{"compound": "HfZrH4", "space_group": "C2/m", "system": "F substituting for H (6-fold site), 6.25% F", "method": "GGA-PBE", "DOS within ~0.4 eV of E_F [states/eV per atom]": 0.301}
{"compound": "platinum nickel palladium silicide Pt4Ni3PdSi8", "space_group": "Pm", "method": "RPBE", "DOS within ~0.4 eV of E_F [states/eV per atom]": 0.313, "excess enthalpy over a mechanical mixture of Pm PtNiSi2 and Pm PtPdSi2 [meV atom⁻¹]": -3.873}
{"compound": "Si4Sn3Ge", "space_group": "P-43m", "method": "GGA-PBE", "DOS within ~0.4 eV of E_F [states/eV per atom]": 0.038, "shear modulus (VRH average) [GPa]": 39.86, "polycrystalline Young's modulus (Hill) [GPa]": 97.48, "highest Γ-point phonon frequency of the simulation cell [cm-1]": 347.4, "excess enthalpy over a mechanical mixture of F-43m SiGe and F-43m SiSn [meV atom⁻¹]": 23.84, "ν (Hill average)": 0.223}
{"compound": "hafnium tantalum niobium nitride Hf3TaNb2N6", "space_group": "P3m1", "system": "S substitutional on N (site 1 of 6), S doping level: 5.56%", "method": "GGA-PBEsol", "DOS within ~0.4 eV of E_F [states/eV per atom]": 0.318}
{"compound": "MoTiSSe3", "space_group": "P3m1", "system": "P substitutional on Se (site 1 of 3), 1/12 substitution", "method": "GFN1-xTB (tight binding)", "remark": "doubtful: it relaxed to a cell whose proportions differ from the given one's by over 8%", "DOS within ~0.4 eV of E_F [states/eV per atom]": 0.467}
{"compound": "hafnium zirconium carbide HfZr3C4", "space_group": "Cmmm", "method": "optB88-vdW", "DOS within ~0.4 eV of E_F [states/eV per atom]": 0.157}
{"compound": "TiPt3Si4", "space_group": "Pm", "system": "Ge substituting for Si (site 2 of 4), 1 in 16", "method": "r2SCAN+SOC", "DOS within ~0.4 eV of E_F [states/eV per atom]": 0.444}
{"compound": "hafnium ruthenium phosphide HfRuP", "space_group": "P31m", "system": "As substitutional on P (next to 6 Hf and 3 Ru), 1/9 substitution", "method": "r²SCAN", "DOS within ~0.4 eV of E_F [states/eV per atom]": 0.458}
{"compound": "Hf4CN3", "space_group": "C2/m", "method": "r²SCAN", "DOS within ~0.4 eV of E_F [states/eV per atom]": 0.246}
{"compound": "intermetallic MnFeNi6", "space_group": "Fm-3m", "method": "GGA-PBEsol", "DOS within ~0.4 eV of E_F [states/eV per atom]": 0.859, "spin polarization near the Fermi level [%]": -22.33, "largest local magnetic moment (spin contribution) [μB]": 3.068}
{"compound": "η2-CuAl", "space_group": "C2/m", "method": "r²SCAN", "DOS within ~0.4 eV of E_F [states/eV per atom]": 0.188}
{"compound": "Mo3TiSe3Te5", "space_group": "P3m1", "system": "Bi substitutional on Se (site 3 of 3), 1/9 substitution", "method": "rev-vdW-DF2", "DOS within ~0.4 eV of E_F [states/eV per atom]": 0.341}
{"compound": "zirconium titanium silicide ZrTiSi4", "space_group": "F222", "method": "GGA-PBEsol", "DOS within ~0.4 eV of E_F [states/eV per atom]": 0.358}
{"compound": "titanium tin selenide TiSnSe4", "space_group": "P2_1/m", "system": "In substitutional on Sn, In doping level: 16.7%", "method": "r2SCAN+rVV10", "DOS within ~0.4 eV of E_F [states/eV per atom]": 0.216}
{"compound": "manganese ruthenium platinum phosphide Mn2RuPtP2", "space_group": "Pmn2_1", "system": "Co substitutional on Mn (3-fold site), Co doping level: 25%", "method": "revPBE", "DOS within ~0.4 eV of E_F [states/eV per atom]": 0.465, "spin polarization near the Fermi level [%]": -24.22, "net spin magnetic moment per cell [μB]": 10.23, "largest local magnetic moment (spin contribution) [μB]": 3.106}
{"compound": "Pb2ZrTaO6", "space_group": "P4/mmm", "system": "N substituting for O (next to 2 Ta), 16.7% N", "method": "DFT-LDA", "DOS within ~0.4 eV of E_F [states/eV per atom]": 0.003}
{"compound": "magnesium titanium oxide MgTi2O4", "space_group": "I4_1/amd", "method": "r²SCAN", "DOS within ~0.4 eV of E_F [states/eV per atom]": 0.581}
{"compound": "niobium aluminum carbide Nb3AlC2", "space_group": "P6_3/mmc", "system": "Ga substitutional on Al, Ga doping level: 16.7%", "method": "GGA-PBEsol", "DOS within ~0.4 eV of E_F [states/eV per atom]": 0.296}
{"compound": "intermetallic Rh2Bi", "space_group": "Fm-3m", "system": "Pb substitutional on Bi, 1/8 substitution", "method": "rSCAN", "DOS within ~0.4 eV of E_F [states/eV per atom]": 0.533}
{"compound": "molybdenum vanadium sulfide MoVS4", "space_group": "P-3m1", "method": "PBE+D3(BJ)", "DOS within ~0.4 eV of E_F [states/eV per atom]": 0.279, "spin polarization near the Fermi level [%]": -17.72, "largest local magnetic moment (spin contribution) [μB]": 0.617}
{"compound": "FeB-type TiSi", "space_group": "Pnma", "method": "DFT-LDA", "DOS within ~0.4 eV of E_F [states/eV per atom]": 0.407}
{"compound": "tungsten molybdenum telluride WMoTe4", "system": "As substitutional on Te (site 4 of 4) in a sheet, As doping level: 12.5%", "method": "GGA-PBEsol", "DOS within ~0.4 eV of E_F [states/eV per atom]": 0.348}
{"compound": "strontium cobalt phosphide SrCo2P2", "space_group": "I4/mmm", "method": "GGA-PBE", "DOS within ~0.4 eV of E_F [states/eV per atom]": 0.697, "spin polarization near the Fermi level [%]": 17.41, "largest local magnetic moment (spin contribution) [μB]": 0.350}
{"compound": "ZrAlN2", "space_group": "P-3m1", "system": "C substituting for N, 5.56% C", "method": "GGA-PBEsol", "DOS within ~0.4 eV of E_F [states/eV per atom]": 0.243}